OFR2 gives KCuSe (Cmcm) a computed bandgap energy of 1.78 eV. GGA-PBEsol predicts that MgCuInTeS$_2$ (Cm) has an atomic volume of 24.3 Å³ per atom. GGA-PBEsol gives RbNaPtC$_2$ (P3m1) (remark: doubtful) a reciprocal of the direction-averaged inverse hole effective mass of 0.467 mₑ. GGA-PBEsol predicts that chalcopyrite cadmium tin arsenide (I$\bar{4}$2d) (+0.8% (110) biaxial strain) (remark: without LO-TO splitting) has a highest Γ-point phonon frequency of 219 cm^-1. r²SCAN gives VZn3Cu2 (P4/mmm) (remark: doubtful) an electron-phonon coupling parameter of 0.362. GGA-PBEsol gives Ca$_2$PtP (Amm2) (remark: without LO-TO splitting) a highest Γ-point phonon frequency of 323 cm^-1. GGA-PBEsol predicts that BeZn4Te5 (R3m) has an average electron effective mass of 0.11 mₑ. SevenNet-0 (machine-learned potential) gives Co4SnGe7 (P-43m) a G$_H$ of 11.78 GPa, a Young's modulus (Voigt–Reuss–Hill average) of 34.11 GPa, a maximum phonon frequency at Γ (simulation cell) of 220.1 cm^-1, an enthalpy of mixing ΔH$_{mix}$ from the Fm$\bar{3}$m end members CoSn$_2$ and CoGe$_2$ of 17.11 meV atom⁻¹, a polycrystalline Poisson's ratio ν (Hill average) of 0.448 and a polycrystalline P-wave velocity of 4.068 km s⁻¹. r²SCAN predicts that zinc-blende ZnS (F$\bar{4}$3m) ([001] axis strained uniaxially by +1%) has a strain energy per atom of 0.368 meV atom⁻¹ and an axial stress under uniaxial loading (tensile positive) of 0.610 GPa. PBEsol+D3 gives CaZn$_4$ (I4/mmm) (at the lattice parameters of CaAl$_4$) a computed bandgap energy of 0.00 eV. HSE06 gives InNbO3 (P4mm) a computed bandgap energy of 1.95 eV. r²SCAN predicts that CuSnTe2 (R-3m) has a formation energy from the elements of -0.11 eV/atom. r²SCAN gives TiMo (Imma) a formation energy from the elements of -0.12 eV/atom. HSE06 gives Ga2TeSe (R-3m) an atomic volume of 22.8 Å³ per atom. GGA-PBEsol gives Cs4Br2IClF4 (Amm2) an atomic volume of 30.5 Å³ per atom. GGA-PBEsol gives Mo3N2 (R-3m) a bulk modulus of 347 GPa. r²SCAN predicts that Mg$_2$Zn$_3$STe$_4$ (R3m) (+0.5% (11$\bar{2}$0) biaxial strain) (remark: without LO-TO splitting) has a highest Γ-point phonon frequency of 357 cm^-1. GGA-PBEsol predicts that ScBiO4 (Cmmm) (remark: without LO-TO splitting) has a highest Γ-point phonon frequency of 667 cm^-1. r²SCAN predicts that ZrNiAuAl (P$\bar{3}$m1) has an average DOS within approximately ±0.2 eV of the Fermi level of 0.461 states/eV per atom. SevenNet-0 (machine-learned potential) gives K$_2$LiYI$_6$ (Fm$\bar{3}$m) a formation energy from the elements of -1.50 eV/atom. r2SCAN+rVV10 gives HfZrS$_2$Se$_2$ (C2/m) (remark: without LO-TO splitting) a highest Γ-point phonon frequency of 310 cm^-1. r²SCAN predicts that KTlBa$_2$Br$_6$ (R3) has an atomic volume of 42.9 Å³ per atom. PBEsol+DMFT predicts that Mg4RhAu (P4/mmm) has a long-time d-shell moment in the paramagnet (maximum over sites) of 0.033 μB, a highest instantaneous on-site magnetic moment of the d electrons of 0.932 μB and a quasiparticle mass enhancement 1/Z of 1.021. HSE06 predicts that Pb$_4$SnTe$_5$ (R$\bar{3}$m) has an atomic volume of 34.1 Å³ per atom.